DFT results

Formula  System  Theory  Remark  Solute segregation energy to the lowest-energy site from a substitutional site in bulk Ru (negative if bound) [eV]
hcp Ru (10-11)[1-210] symmetric tilt grain boundary containing Mg  one segregated atom for every 0.66 nm² of boundary  r2SCAN meta-GGA  this method missed its lab check  -0.31